Simulation summary

1. a-SiO₂ with a surface OH coverage of 4.1 per nm², reaction Ru(tmm)(CO)3 → Ru(tmm)(CO)2* + CO (Ru(tmm)(CO)3 = tricarbonyl(trimethylenemethane)ruthenium) at a full inhibitor layer of butyl(dimethylamino)dimethylsilane (bound by SiMe2(nBu)(NMe2) + H* → SiC6H15* + C2H7N; 2.1 per nm²), less one molecule per cell,, 1.45 nm² surface unit cell: r2SCAN+rVV10 (remark: not checked against measurements; one patch of a glass that a learned potential made; the slab has a lower form) ΔE‡ relative to the separated reactants 1.15 eV, activation barrier from the adsorbed state 1.83 eV, change in transition-state energy on inhibition, inhibited minus uninhibited, most favourable site on each surface 0.12 eV, reaction energy from the separated reactants to the adsorbed products 0.91 eV, reaction energy between isolated reactants and isolated products 1.08 eV